{"compound": "Ac₃AlS₆", "space_group": "Cmc2₁, orthorhombic", "method": "HSE", "HSE06 bulk modulus [GPa]": 57, "HSE06 shear modulus G [GPa]": 22, "HSE06 Young's modulus [GPa]": 59}
{"compound": "TaMo2O6", "space_group": "P42/mnm", "method": "HSE", "HSE06 bulk modulus [GPa]": 246, "HSE06 shear modulus G [GPa]": 82, "HSE06 Young's modulus [GPa]": 221}
{"compound": "As₂TeSe₂", "space_group": "C2/m, monoclinic", "method": "HSE06+D3", "remark": "relaxed again to an a axis 8% shorter than its try's", "HSE06 bulk modulus [GPa]": 37, "HSE06 shear modulus G [GPa]": 28, "HSE06 Young's modulus [GPa]": 68}